First-principles data

Calculations on the reaction [C5H15N2Si]* + Ru(tmm)(CO)3 → [C5H15N2Si]Ru(tmm)(CO)2* + CO (Ru(tmm)(CO)3 = tricarbonyl(trimethylenemethane)ruthenium) at a full inhibitor layer of tris(dimethylamino)(methyl)silane (bound by SiMe(NMe2)3 + H* → SiC5H15N2* + C2H7N; 1.4 per nm²), less one molecule per cell, on non-crystalline SiO$_{2}$ with 4.1 surface OH groups per square nanometer (surface cell area 1.45 nm²) with HSE06-D3(BJ)//r2SCAN+rVV10 (remark: not checked against measurements; an unconfirmed saddle; one patch of a glass that a learned potential made; the slab has a lower form) yield an E$_{TS}$ relative to the separated reactants of 1.86 eV and an E$_{a}$ from the adsorbed state of 2.71 eV.
With r2SCAN+rVV10, we obtain for lanthanum-doped wurtzite Ga$_{0.75}$Sc$_{0.25}$N (2.08% of cation sites) (cell relaxed to zero stress, single Ga$_{35}$Sc$_{12}$LaN$_{48}$ SQS, lowest-energy polarization inversion path found with no imposed uniformity, 48 f.u.) a volume per cation site at the transition state of 24.86 Å³, a c/a at the transition state of 1.609 and a theoretical E$_{gap}$ (at the transition state) of 2.40 eV.
With r2SCAN, we obtain for N in an interstitial position ($\mathrm{N_{i}}$) in MgO (magnesium oxide) [Fm-3m] (lowest-energy state along the hop path) (remark: not checked against measurements) a relaxation volume for q = +1, E$_{F}$ at the VBM of 15.0 Å³ and a relaxation volume in charge state +1 with the Fermi level at the conduction band minimum of 24.9 Å³.
Calculations on the gas-phase dissociative ionization e⁻ + RhCp(OH2) → RhCp + H2O⁺ + 2 e⁻ with ωB97M-V//ωB97X-D3(BJ) (remark: not checked against measurements) yield a thermodynamic threshold (T = 0 K) of 13.01 eV.
With HSE06-D3(BJ)//r2SCAN+rVV10, we obtain for the reaction N-H* + Hf(NMe2)4 → N-Hf(NMe2)3* + HNMe2 (Hf(NMe2)4 = tetrakis(dimethylamido)hafnium) at a full inhibitor layer of HCOOH (bound by HCOOH + NH2* → CHO2* + NH3; 4.3 per nm²) on a-Si$_{3}$N$_{4}$ with an areal density of 4.3 per nm² for NH$_{2}$ and 4.3 per nm² for NH (surface cell area 1.16 nm²) (remark: not checked against measurements; its edge-sharing tetrahedra may be unusually reactive; one patch of a glass that a learned potential made; the separated products may be too high; the slab has a lower form) a reaction energy from the separated reactants to the separated products of -1.06 eV.
With harmonic transition-state theory on rev-vdW-DF2, we obtain for scission of Ti(CH$_{3}$)Cl$_{3}$* into Ti(CH$_{3}$)Cl$_{2}$* and Cl* on γ-TiAl(110) terminated by Al (remark: this method missed its lab check on barriers) a log10 of the forward rate constant in s⁻¹ at 200 °C of 7.8, a log10 of the forward rate constant in s⁻¹ at 300 °C of 8.8, a log10 of the forward rate constant in s⁻¹ at 400 °C of 9.5, a lg(k$_{rev}$/s⁻¹) at 300 °C, site-normalised, unit coverages of 12.1 and a log10 of the reactive sticking probability at 300 °C of 0.0.
Calculations on the reactant complex of the gas-phase protolysis Ir(EtCp)(chd) + HCl → Ir(chd)Cl + EtCpH (singlet; EtCpH: 1-ethylcyclopentadiene, chd: 1,3-cyclohexadiene) with ωB97X-D3(BJ) yield a d(H–C) for the bond formed by the reaction of 2.65 Å and a H-C Mayer bond order (bond formed by the reaction) of 0.00.
With r2SCAN+rVV10, we obtain for tetragonal P42/nmc ZrO$_{2}$ with Bi substituting 18.8% of the cation sites and charge-compensating vacancies on 4.69% of the O sites (unstressed, disorder represented by a single Zr$_{26}$Bi$_{6}$O$_{61}$ quasirandom cell) (remark: not checked against measurements) a pseudocubic lattice parameter, shortest axis of 5.156 Å, an intermediate edge length of the pseudocubic cell of 5.178 Å and a longest edge of the pseudocubic cell of 5.218 Å.
Calculations on MgZn2-type LuOs$_{2}$ ((10-11) single crystal, transport along [-12-10], fully diffuse surface scattering (p = 0)) with r2SCAN + a Boltzmann size-effect model (remark: not checked against measurements; its bulk resistivity comes from a calculation that missed its lab check; the mean free path is too short for Boltzmann transport to be reliable) yield an electrical resistivity at T = 295 K for a square cross-section interconnect line with 5 nm width of 147 μΩ-cm, an electrical resistivity at T = 295 K for a square cross-section interconnect line with 10 nm width of 131 μΩ-cm and an electrical resistivity at T = 295 K for a square cross-section interconnect line with 20 nm width of 124 μΩ-cm.
Calculations on one impact of a neutral 25 eV H atom on single-layer MoS$_{2}$ (incident along the normal, aimed at a point 0.1 Å from the highest Mo atom, on a line that passes 1.77 Å from S at the top and 1.80 Å from S at the top, slab at 0 K, depths below the host's highest atom, negative above it) with r2SCAN molecular dynamics (remark: one trajectory, not a mean) yield a distance from the projectile to the nearest atom at 0.1 fs of 2.99 Å, a distance from the projectile to the nearest atom at 1 fs of 2.51 Å, a distance from the projectile to the nearest atom at 2 fs of 2.11 Å, a distance from the projectile to the nearest atom at 2.9 fs of 1.84 Å, a distance from the projectile to the nearest atom at 3.8 fs of 1.45 Å and a distance from the projectile to the nearest atom at 5 fs of 0.80 Å.
Calculations on the initial uptake of bis(ethylbenzene)molybdenum with no inhibitor on clean TiN(100) vs. a-Al$_{2}$O$_{3}$ with 7.2 OH/nm² (partial pressure of the precursor: 10 Pa) with transition-state theory on rev-vdW-DF2//r2SCAN+rVV10 (no better than guessing on published processes) (remark: this method missed its lab check on sticking probabilities; first steps on ideal surfaces, not a film's selectivity; one patch of a glass that a learned potential made; the slab has a lower form; this approach missed its lab check on selectivity; uptake on Al2O3 may be too low; uptake on TiN(100) may be too high) yield a decimal log of the ratio of uptake rates on TiN(100) and on Al$_{2}$O$_{3}$ at 150 °C of 5.6.
With PBEsol, we obtain for tetragonal P42/nmc Hf$_{0.5}$Zr$_{0.5}$O$_{2}$ with Al substituting 6.25% of the cation sites and charge-compensating vacancies on 1.56% of the O sites (unstressed, disorder represented by a single Hf$_{15}$Zr$_{15}$Al$_{2}$O$_{63}$ quasirandom cell) (remark: not checked against measurements) a pseudocubic lattice parameter, shortest axis of 5.044 Å, an intermediate edge length of the pseudocubic cell of 5.047 Å and a longest edge of the pseudocubic cell of 5.170 Å.
With HSE06, we obtain for Ga on Si's site in 3C-SiC [F-43m] (with the pure elements as reservoirs) (remark: not converged with the cell's size; not checked against measurements) a ΔE$_{f}$(q = 0) with the Fermi energy at the VBM of 3.02 eV.
Calculations on the mean spectrum of 32 random O atoms in amorphous In-Ga-Zn oxide (In:Ga:Zn = 10:1:1) (defect-free, 1 eV broadening, energy scale calibrated to ZnO's measured peak) with r2SCAN with half a core hole (remark: such values missed their lab check; a learned potential made the glass) yield an O K-edge absorption threshold (taken at a cross-section of 0.25 Mb) of 531.26 eV, an E$_{centroid}$ (O K-edge XAS, 528–548 eV) of 538.45 eV, an O K-edge XANES peak energy (peak 1 of 3) of 533.4 eV, an O K-edge absorption peak energy (2nd of 3 peaks) of 535.7 eV and a position of the 3rd of 3 oxygen K-edge X-ray absorption peaks of 538.1 eV.
With ωB97M-V/SMD//B3LYP-D4, we obtain for the aqueous cleavage of the Al-Sb bond of Al(OH)2(H2O)-SbH2 (a cluster model of AlSb) by HBr (3 further explicit waters, etchant at 1 mol/L, its parts already together, a path on which the metal first binds the new group) (remark: this method missed its lab check; includes the metal's uptake of water; the metal may hold too few waters) a ΔG(separated reactants → reactant complex) at 25 °C of -15.7 kJ mol⁻¹, a Gibbs free energy of the first transition state (Al-Br bond formation) relative to the separated reactants at 25 °C of -6.9 kJ mol⁻¹, a relative Gibbs energy of intermediate 1 (bond intact, new group other than H2O on the metal center, 25 °C, separated reactants = 0) of -10.2 kJ mol⁻¹, a ΔG‡(TS2) with respect to the separated reactants for Al–Sb bond scission at 25 °C of 23.7 kJ mol⁻¹, a Gibbs energy of the second intermediate relative to the separated reactants (with the bond broken and a new group other than water on the metal, 25 °C) of -8.0 kJ/mol and a G$_{rel}$ of the 3rd TS (H transfer, T = 25 °C, zero at separated reactants) of -6.6 kJ mol⁻¹.
With r2SCAN-D4//ωB97X-D3(BJ), we obtain for the gas-phase dissociative electron attachment e⁻ + AlMe(iPr) → Al(iPr) + CH3⁻ (remark: not checked against measurements) a thermodynamic threshold (T = 0 K) of 2.16 eV.
Calculations on chlorine transfer from adsorbed SiCl$_{2}$I$_{2}$ to the Si-terminated TiSi(210) surface (b < c < a setting) to form adsorbed SiClI$_{2}$ with optB88-vdW//rev-vdW-DF2 (remark: the same calculation in rev-vdW-DF2 missed its lab check; it probably has a faster way to split; no saddle was found on the path) yield an E$_{max}$(proposed path) − E(gas-phase reactant) of -1.98 eV.
Calculations on substrate-free 1L 2H-MoTe$_{2}$ with one K adatom with r2SCAN+rVV10 yield a preferred charge state when the Fermi level lies at the middle of the band gap of 1 e.
With PBEsol, we obtain for O_i in the Mo(110)/a-Al$_{2}$O$_{3}$/Mo(110) stack with 6.2 excess O per nm² (in the electrode, 3.3 Å from interface 1, 8.9×10¹³ cm⁻²) (remark: one site in one model) a q$_{B}$(O), the net Bader charge of -1.25 e.
Calculations on an O atom (bonded to 2 Ga at 1.81 to 1.83 Å) in amorphous In-Ga-Zn oxide (In:Ga:Zn = 3:2:1) (defect-free, quenched sample 1) with HSE06 on r2SCAN geometries (remark: such values missed their lab check; a learned potential made the glass) yield a ¹⁷O quadrupole coupling constant (C_Q) of 5.05 MHz.
With ωB97M-V//r2SCAN+rVV10, we obtain for Si(nPr)(OMe)3 adsorbed on amorphous HfO2 with 6.7 OH per nm² (coverage 0.42 per nm², intact) (remark: not checked against measurements; one small patch, and a learned potential made the glass) an adsorption energy, negative when adsorption is favourable of -1.67 eV.
With HSE06 on r2SCAN geometries, we obtain for bulk SiGe (F-43m) in which 3.12% of the silicon sites are occupied by gallium (impurity density 7.3×10²⁰ cm⁻³) (ordered alloy phase, periodic dopants in the neutral charge state, undoped r2SCAN lattice vectors, spin-orbit effects omitted) (remark: not checked against measurements) a distance of E$_{F}$ below the VB edge of 0.287 eV and an energy difference between the conduction band edge and the Fermi level (E$_{c}$ − E$_{F}$) of 1.297 eV.
Calculations on an In atom (bonded to 6 O; 3.04 Å from the defect) at interstitial H (charge +1; as a hydroxyl; nearest metals Zn at 2.3 Å, Ga at 2.4 Å, Zn at 2.8 Å, In at 3.0 Å and Ga at 3.1 Å) in amorphous InGaZnO$_{4}$ with LAK on r2SCAN geometries (remark: such values missed their lab check, which had only other elements; a learned potential made the glass; the structure isn't a minimum in HSE06; includes a lasting rearrangement of the glass) yield an indium-115 quadrupolar coupling C_Q of 98 MHz.
With harmonic transition-state theory on r2SCAN+rVV10//rev-vdW-DF2, we obtain for CCHCHCHC(C)CHC* → CCHC(C)CHCHCC* + H* on Ru(0001) precovered with 3.9 CO/nm² (supercell area of 1.02 nm²) (remark: the same calculation in rev-vdW-DF2 missed its lab check on clean surfaces' barriers; the barrier may be too high, as the path starts above the reactants' lowest state) a log10 of the forward rate constant in s⁻¹ at 200 °C of -1.9, a log10 of the forward rate constant in s⁻¹ at 300 °C of 0.9, a log10 of the forward rate constant in s⁻¹ at 400 °C of 2.8 and a lg(k$_{rev}$/s⁻¹) at 300 °C, site-normalised, unit coverages of 3.5.
With transition-state theory on r2SCAN-D4//PBE0-D3(BJ), we obtain for the gas-phase reaction WCl5 + H2 → WHCl4 + HCl (remark: not checked against measurements; spin-orbit coupling is treated only roughly) a log10 of the pseudo-first-order rate constant in s⁻¹ at 100 Pa of co-reactant and 200 °C of -7.3, a log10 of the pseudo-first-order rate constant in s⁻¹ at 100 Pa of co-reactant and 300 °C of -5.3 and a log10 of the pseudo-first-order rate constant in s⁻¹ at 100 Pa of co-reactant and 400 °C of -3.9.
With LAK, we obtain for NaPt$_{3}$B [P6/mmm] (r²SCAN geometry) a ballistic-limit conductance per cross-sectional area, current crossing the (0001) plane of 0.533 ×10¹⁵ S/m², a ballistic-limit conductance per cross-sectional area, current crossing the (10-10) plane of 0.509 ×10¹⁵ S/m², a ballistic-limit conductance per cross-sectional area, current crossing the (11-20) plane of 0.532 ×10¹⁵ S/m² and a ballistic-limit conductance per cross-sectional area, current crossing the (10-11) plane of 0.580 ×10¹⁵ S/m².
With PBEsol, we obtain for perovskite CaTiO3 with 1 Hf for Ti in 8 formula units (stress-free, space group P1) (remark: not checked against measurements) a lowest Γ-point optical phonon frequency (40-atom cell, no LO-TO splitting) of 79 cm^-1 and a frequency of the highest zone-center optical mode (40 atoms per cell, no LO/TO splitting) of 814 cm^-1.
Calculations on the aqueous cleavage of the Si-O bond of SiF-O at a corner of the cube Si8O12, whose other corners bear H (a cluster model of SiO2) by water (extra explicit H2O: 3, medium: pure water, mechanism: associative) with ωB97M-V/SMD//B3LYP-D4 (remark: this method missed its lab check; the change with temperature is unreliable) yield a maximum Gibbs energy rise from the reactants or any minimum to a later transition state at 80 °C of 73.0 kJ mol⁻¹, a log₁₀(k$_{TST}$/s⁻¹) per bond (pure H₂O, 80 °C) of 2.1, a maximum Gibbs energy rise from the reactants or any minimum to a later transition state at 160 °C of 87.1 kJ mol⁻¹ and a log₁₀(k$_{TST}$/s⁻¹) per bond (pure H₂O, 160 °C) of 2.5.
Calculations on an O atom (bonded to 1 In, 1 Ga and 1 Zn; 3.11 Å from the defect) at an O vacancy holding one H (charge -1; as H on metal; the missing O was bonded to 1 In and 2 Zn; nearest metals Zn at 1.8 Å, In at 2.1 Å, Zn at 2.8 Å, Zn at 2.8 Å and Zn at 3.0 Å) in amorphous In-Ga-Zn oxide (In:Ga:Zn = 1:3:6) with r2SCAN (remark: such values missed their lab check; a learned potential made the glass; it may ionize in a larger cell; metals trap two of the electrons, and in HSE06 such forms are almost never as stable as charge +1) yield a ¹⁷O quadrupole coupling constant (C_Q) of 5.25 MHz and an asymmetry parameter of the nuclear quadrupole interaction of 0.56.
With binary-encounter-Bethe (BEB) theory on Hartree-Fock orbitals with an ωB97M-V threshold, we obtain for gaseous HfCl3(OCH2CF3) (name: trichloro(2,2,2-trifluoroethoxo)hafnium) (remark: not checked against measurements; Hartree-Fock's electronic state may differ from DFT's) a total electron-impact ionization cross section at 12 eV of 0.0343 Å², a total electron-impact ionization cross section at 15 eV of 1.15 Å², a total electron-impact ionization cross section at 20 eV of 4.85 Å², a total electron-impact ionization cross section at 30 eV of 10.9 Å², a total electron-impact ionization cross section at 50 eV of 16.8 Å² and a total electron-impact ionization cross section at 70 eV of 18.7 Å².
With LAK on r2SCAN geometries, we obtain for β-Ga2O3 (C2/m) with Hf on 8.33% of the Ga sites (3.2×10²¹ cm⁻³) (periodic array of neutral dopants, site beside 6 O, at the undoped r2SCAN lattice, no spin-orbit coupling) (remark: not checked against measurements) a mean position above E$_{v}$ of the Hf d level in the conduction band of 6.31 eV, an energy above the valence band edge of the bottom of the conduction-band Hf d level of 5.82 eV, an E$_{top}$ − E$_{VBM}$ for the Hf d level in the conduction band of 6.87 eV, an electron filling of the hafnium d level resonant with the conduction band of 0.0 % and a fraction of the conduction-band Hf d level localized on Hf of 60 %.
With LAK ΔSCF on r2SCAN geometries, we obtain for an In atom (with a share of the trapped electrons; neighbours O at 2.06, 2.07, 2.26 and 2.32 Å; nearest metal In at 2.92 Å; 5.35 Å from the defect) at interstitial H (charge -1; as a hydroxyl; nearest metals In at 2.5 Å, In at 2.6 Å, In at 2.6 Å, Ga at 2.9 Å and In at 3.0 Å) in amorphous oxide with a metal composition of In:Ga:Zn = 1:2:1 (remark: not checked against measurements; a learned potential made the glass; it may ionize in a larger cell; metals trap two of the electrons, and in HSE06 such forms are almost never as stable as charge +1; includes a lasting rearrangement of the glass; without the cell's charged background, about 0.2 eV higher per unit of positive charge) an E$_{B}$(In 3d) − ⟨E$_{B}$(In 3d, defect-free film)⟩ of -0.29 eV.